In4Ga2Se5S (Cm, no. 8), two-dimensional (2D) nanosheet, 2-layer stack by HSE06@PBE -> calculated Eg 1.84 eV
NiTi2 (Fm-3m, no. 225), V_Ni^0 center, 24-atom simulation cell by PBEsol -> average displacement of first-nearest-neighbor atoms away from the defect site -0.092 Å, greatest distance moved by any host atom 0.092 Å
ZrTiSi2 (Pmn21), (100) surface, 3.7 Å film by PBEsol -> WF 4.09 eV
Pt6Si3Ge (C2/m) by MACE-MPA-0 (machine-learned potential) -> transverse sound velocity vt of the polycrystalline aggregate 2.038 km s⁻¹, Debye temperature derived from elastic moduli 273.6 K
V4Co2Ni2Si3Ge (Fmm2) by PBE -> net spin moment 0.14 Bohr magnetons per atom
ordered Hf0.5Zr0.5O2 (P21, no. 4), Y_Zr center, 1 of 4 replaced by r2SCAN (remark: doubtful: it includes the strain energy of another functional's geometry) -> substitution energy 2.69 eV
CaCH2O3Cl (C2/m), Sc substituting for Ca, 1 in 4 by vdW-DF-cx -> calculated width of the largest electronic gap close to EF 3.042 eV, calculated E_LUMO − E_HOMO 0.304 eV
GeZrO4(010) slab (P21/m, no. 11), thickness t = 5.6 Å by PBE -> conduction band minimum below the vacuum level 3.56 eV